a single Cu adatom on Cu(111) with Pt in a quarter of its top layer was studied in r2SCAN+rVV10 (remark: the added element's arrangement is assumed), where its shortest distance to an Cu atom at the transition state of the lowest-barrier hop equals 2.32 Å, its zTS − z_top(clean) for the lowest-barrier hop equals 1.77 Å, its atoms-in-molecules (AIM) charge at the saddle point of the minimum-barrier hop equals 0.14 e and its magnitude of the adatom's Hirshfeld spin moment at the transition state of the lowest-barrier hop equals 0.00 μB.